First-principles data

With DD-r²SCAN, we obtain for a vacancy–vacancy defect pair (v_Zn–v_Zn) in InGaZnO4 [P2/m] (cation-ordered structure, lowest-energy configuration for each charge state) (remark: the pair may not be bound; the supercell may bias an open shell's anisotropy; not checked against measurements) a formation energy shift per percent of tensile biaxial (001) strain, q = -3, at EF = EV of -210 meV/% and a formation energy strain slope, uniaxial tension ∥ [100], q = -3, EF − E_VBM = 0 of -45 meV/%.
With HSEsol, we obtain for B on Si's site next to interstitial H in Si2N2O [Cmc21] (in its lowest form at each charge) (remark: the supercell may bias an open shell's anisotropy; not checked against measurements) a formation energy shift per percent of tensile biaxial (001) strain, q = +1, at EF = EV of 232 meV/% and a formation energy strain slope, uniaxial tension ∥ [100], q = +1, EF − E_VBM = 0 of 93 meV/%.
With HSE06, we obtain for a substitutional copper impurity at the magnesium site (Cu_Mg) in MgO [Fm-3m] (global-minimum configuration found for each charge state) (remark: the supercell may bias an open shell's anisotropy; not checked against measurements) a min. slope of formation energy vs. (001) biaxial tensile strain across orientational variants of the defect, charge 0 of -51 meV/%, a max. slope of formation energy vs. (001) biaxial tensile strain across orientational variants of the defect, charge 0 of 45 meV/%, a strain derivative of the defect formation energy for uniaxial stress along [110] (tensile strain positive), charge state 0, minimum over defect orientations of -24 meV/% and a dE_f/dε for uniaxial stress ∥ [110] (ε > 0 in tension, q = 0, max. over orientations) of 21 meV/%.
With r²SCAN, we obtain for a fluorine–carbon defect pair (F_O–C_Si) in low quartz (SiO2) (global-minimum configuration found for each charge state) (remark: the supercell may bias an open shell's anisotropy; not checked against measurements) a strain derivative of the formation energy in charge state 0 under tensile biaxial strain in the (001) plane of -7 meV/%, a strain derivative of the defect formation energy for uniaxial stress along [100] (tensile strain positive), charge state 0, minimum over defect orientations of -23 meV/% and a dE_f/dε for uniaxial stress ∥ [100] (ε > 0 in tension, q = 0, max. over orientations) of 24 meV/%.
Calculations on a substitutional cobalt impurity at the hafnium site (Co_Hf) in monoclinic HfO2 [P2_1/c] (global-minimum configuration found for each charge state) with r²SCAN (remark: the supercell may bias an open shell's anisotropy; not checked against measurements) yield a formation energy shift per percent of tensile biaxial (001) strain, q = -1, at EF = EV of 54 meV/% and a formation energy strain slope, uniaxial tension ∥ [100], q = -1, EF − E_VBM = 0 of -17 meV/%.
Calculations on a substitutional tantalum impurity at the hafnium site (Ta_Hf) in ordered Hf0.5Zr0.5O2 [Pc] (atomically ordered alloy, global-minimum geometry for each charge state q) with r²SCAN (remark: the supercell may bias an open shell's anisotropy; not checked against measurements) yield a formation energy shift per percent of tensile biaxial (001) strain, q = -1, at EF = EV of -2 meV/% and a formation energy strain slope, uniaxial tension ∥ [100], q = -1, EF − E_VBM = 0 of 32 meV/%.
With DD-r²SCAN, we obtain for a vacancy–nitrogen defect pair (v_Y–N_O) in cubic Y2O3 [Ia-3] (global-minimum configuration found for each charge state) (remark: the supercell may bias an open shell's anisotropy; not checked against measurements) a (dE_f/dε_∥)_min over orientations, (001) biaxial strain, tension positive, q = +1, EF = E_VBM of -33 meV/%, a maximum dE_f/dε over defect orientations for biaxial tensile strain in the (001) plane, q = +1, EF at the VBM of 70 meV/%, a strain sensitivity of the defect formation energy under [110] uniaxial tensile stress, signed minimum over orientations (q = +1, Fermi level at VBM) of -20 meV/% and a strain coefficient of the formation energy (tension positive) for uniaxial loading along [110] with free lateral relaxation, most positive over orientations, charge +1, Fermi level at EV of 77 meV/%.
With HSE06, we obtain for a substitutional niobium impurity at the aluminum site (Nb_Al) in α-Al2O3 [R-3c] (global-minimum configuration found for each charge state) (remark: the supercell may bias an open shell's anisotropy; not checked against measurements) a formation energy shift per percent of tensile biaxial (001) strain, q = +1, at EF = EV of -164 meV/%, a strain sensitivity of the defect formation energy under [100] uniaxial tensile stress, signed minimum over orientations (q = +1, Fermi level at VBM) of -73 meV/% and a strain coefficient of the formation energy (tension positive) for uniaxial loading along [100] with free lateral relaxation, most positive over orientations, charge +1, Fermi level at EV of -40 meV/%.